r2SCAN predicts that orthorhombic lithium titanyl phosphate (LiTiO(PO4)) in Aem2, no. 39 has an electron self-trapping energy of 0.88 eV, an energy of the self-trapped electron level below the conduction band edge of 1.96 eV and an E_CBM − E_level for an electron self-trapped on titanium of 1.96 eV. r2SCAN gives α-tungsten monoboride in I4_1/amd, no. 141 a formation energy of -0.4 eV/atom. In the lab, it shows a formation enthalpy of -63 kJ/mol (α, tetragonal Bg α-MoB-type, 298 K).